* TaCl⁻ + F dissociation channel of electron attachment to an isolated TaFCl molecule: CCSD(T)//ωB97X-D3(BJ) (remark: not checked against measurements; includes a large, rough spin-orbit shift; a ground state's spin is unsure) thermochemical threshold energy at 0 K 5.42 eV
* near-interface oxygen vacancy in a-Al₂O₃/a-InGa₃Zn₂O₈, 3-coordinated site (all Al) in amorphous Al₂O₃, 4.0 Å away from interface 2: HSE06 (remark: one site in one model; this method missed its lab check) isotropic Al-27 hyperfine coupling of the atom with the most spin (charge state +1) 421.1 MHz
* amorphous InGaZnO_x (In/Ga/Zn molar ratio 5/1/3), O atom (bonded to 2 In and 2 Zn; 3.24 Å from the defect) at an O vacancy (charge 0; the missing O was bonded to 2 In and 1 Zn; nearest metals In at 1.4 Å, In at 2.1 Å, Zn at 2.2 Å, In at 3.2 Å and Zn at 3.3 Å): LAK on r2SCAN geometries (remark: such values missed their lab check; a learned potential made the glass) quadrupole coupling C_Q of ¹⁷O 4.99 MHz
* antipolar orthorhombic ZrO₂ (space group Pbca) in which lanthanum and gadolinium substitute for 6.25% and 6.25% of the cations, respectively, and 3.12% of the oxygen sites are left empty to compensate, no applied stress, one SQS realization with cell contents Zr₂₈La₂Gd₂O₆₂: r²SCAN (remark: not checked against measurements; 4f levels left out) calculated band gap (counting any defect levels) 4.27 eV
* tungsten disilicide (I4/mmm), C11b-type structure, fully relaxed shear deformation in the (001)[100] system: RPBE (remark: the same calculation in r2SCAN missed its lab check; in r2SCAN an instability sets in before the peak) ideal shear strength (first peak of the true stress) 36.1 GPa
* (0001) facet of a graphite crystal, one impact of a neutral 5 eV Ar atom, 60° off-normal incidence, aimed along a line 1.80 Å from one top-layer C atom and 0.95 Å from another, substrate temperature 0 K, depths relative to the highest substrate atom, negative above it: r2SCAN molecular dynamics (remark: one trajectory, not a mean) distance from the projectile to its nearest atom (at 1.3 fs) 3.50 Å, distance from the projectile to its nearest atom (at 15.6 fs) 3.18 Å, distance from the projectile to its nearest atom (at 28.6 fs) 2.87 Å, distance from the projectile to its nearest atom (at 41.6 fs) 2.57 Å, distance from the projectile to its nearest atom (at 54.6 fs) 2.54 Å, distance from the projectile to its nearest atom (at 57.2 fs) 2.56 Å
* conversion of aqueous [In(NO₃)(H₂O)₅]²⁺ to [In(NO₃)₂(H₂O)₄]⁺ by uptake of NO₃⁻ and loss of H₂O, ligand, in any protonation state: nitrate: r2SCAN-D4/SMD//B3LYP-D4 with 12 explicit outer waters (remark: the same calculation in ωB97M-V/SMD missed its lab check; the method's mean absolute error on like measurements is 1.9 log units) log10 of the binding constant at 25 °C 2.5
* beta-silicon nitride (P6₃/m), defect pair of a substitutional C impurity at the Si site and H at an interstitial site, charge 0, spin 1/2, about Cs symmetry, nucleus: Si with 4 N at 1.72 to 1.80 Å, 2.93 Å from the atom with the most spin, mean of 2 alike: HSE06 (remark: this charge is never the stable one) net spin on the atom (in its Voronoi cell) 0.022 electrons, net s spin on the atom (in its PAW sphere) 0.004 electrons, net p spin on the atom (in its PAW sphere) 0.007 electrons, net d spin on the atom (in its PAW sphere) 0.003 electrons
* amorphous W50Si20N30, without spin: r²SCAN (remark: not checked against measurements; a learned potential made the glass; rough, from one cell) bulk modulus 250 GPa
* unsaturated Si bond (backing atoms Ge, Ge, Si) in the vicinity of the boundary between HfO₂/SiO₂ and Si₀.₇₅Ge₀.₂₅(001) constrained to the Si in-plane lattice parameter, 0.6 Å into the Si0.75Ge0.25 from interface 4, the lower (001) face of Si0.75Ge0.25 against SiO2, total charge 0, reaction: Si-H + HF → Si-F + H2: HSE06 (remark: one path at one site in one model; not checked against measurements) forward barrier 1.73 eV
* Ta-site Al in amorphous Ta₇₅Si₂₅, mean value over the sites sampled: RPBE on r2SCAN geometries (remark: not checked against measurements; a learned potential made the glass) substitution energy (against bulk Al and bulk Ta) -0.02 eV
* ZnTe (F-43m), Sn on Zn's site: DD-RSH-CAM (remark: spin-orbit coupling matters here, and is left out; a charge may not be stable) transition level above valence band (+2/+1) 0.96 eV, transition level below conduction band (+2/+1) 1.85 eV, transition level above valence band (+1/0) 1.13 eV, transition level below conduction band (+1/0) 1.67 eV, transition level above valence band (0/-2) 2.63 eV, transition level below conduction band (0/-2) 0.17 eV
* neutral Ru atom interacting with a neutral Hg atom in vacuum, lowest state identified, spin-unrestricted SCF: scalar-relativistic ωB97M-V (remark: unlike r2SCAN's) net number of unpaired spins (1.4 Å apart) 0.00, net number of unpaired spins (1.5 Å apart) 0.00, net number of unpaired spins (1.6 Å apart) 0.00, net number of unpaired spins (2.2 Å apart) 2, net number of unpaired spins (2.4 Å apart) 2
* amorphous InGaZnO4 of low density (4.75 g/cm³), O atom (bonded to 2 In and 1 Ga at 1.86 to 2.21 Å), defect-free, quenched sample 8: r2SCAN with semicore states (remark: such values missed their lab check; a learned potential made the glass) quadrupole coupling C_Q of ¹⁷O 5.03 MHz
* the reaction CH3CH2C(O)CHCHCHC* → CH3CH2C(O)CHCCHC* + H* on Ru(0001): RPBE//rev-vdW-DF2 activation barrier from the adsorbed reactant 0.30 eV
* atomic F adsorbed on α-cristobalite SiO2(101) with 4.9 F per nm², adsorbate surface density 0.61 × 10¹⁸ m⁻²: rev-vdW-DF2//r2SCAN+rVV10 (remark: not checked against measurements; a bond of the surface opens) adsorption energy (negative if bound) -1.13 eV, adsorption energy (against half a free F2 molecule) 0.05 eV
* titanium monosilicide (Pnma), F substituting for Si in an off-center position: LAK + defect scattering theory (remark: not checked against measurements; only the initial slope, as a whole at.% may add far less) residual resistivity in the dilute limit (averaged over directions) 93.8 μΩ cm per at.%
* Cu_i in amorphous Si₂N₂O, defect charge +1, energetically preferred site of each cell, arithmetic mean over cells: r²SCAN (remark: this method missed its lab check; a learned potential made the glass; the guest binds to a flaw of the glass in some cells) distance from Cu to its nearest atom 1.88 Å
* gaseous WBr2⁻, sextet, anion of: tungsten dibromide: r2SCAN-D4//ωB97X-D3(BJ) (remark: a ground state's spin is unsure) electronic energy of the quartet relative to the sextet 0.62 eV
* interstitial H near the interface of amorphous HfO2 on amorphous InGaZnO4, 1.0 Å into the amorphous InGaZnO4 from interface 2, bonded to 1 O at charge +1, bonded to 1 Hf + 2 Zn at charge -1: TASK (remark: one site in one model; shallow levels aren't counted) stable charge across the gap of amorphous InGaZnO4 1 e
* initially bare Mo(110), after adsorbing 21.5 F per nm², reaction F(g) → F(surface), 0.84 nm² cell: RPBE//r2SCAN+rVV10 (remark: r2SCAN+rVV10 missed its lab check; a rebuilt layer, which a real surface needn't reach) mean reaction energy (from zero up to this coverage) -4.21 eV
* bare AlN(10-10), band of the rock of CH3 bonded to N (mixed with the umbrella of CH3 bonded to Si; the highest in wavenumber of 4 such; one mode per cell) at the reacting site after the step SiMe3(NMe2) → SiMe3* + NMe2*, computational cell 0.9 nm² in area: GGA-PBEsol (remark: not checked against measurements; the product may have lower forms; rough, from few k-points) infrared intensity (per cell, summed over both in-plane directions) 3.3 km/mol
* clean C54 TiSi₂(001) surface, surface Ti atom (bonded to 8 Si, and to C of the adsorbate; level with the adsorbate-free surface's top heavy atom) beside reacted GaEt3 (split into C4H10Ga (on Si and Ti) and C2H5 (on Si and Ti)), adsorbed at a surface density of 0.64 × 10¹⁴ per cm²: PBEsol ΔSCF on r2SCAN+rVV10 geometries (remark: its lab check passed, but had no case like this; the thin slab distorts; the surface is metastable, as it has a lower form; its calibration, in a metal, may not carry over; other products may be lower) core-level Ti 2p3/2 binding energy (from the Fermi level, calibrated to one measured line) 453.73 eV
* NH3 adsorbed on Si-terminated ZrSi2(021) (axes c < a < b): rev-vdW-DF2 shortest bond from adsorbate N to surface Zr 2.43 Å, N-H bond length within the adsorbate 1.03 Å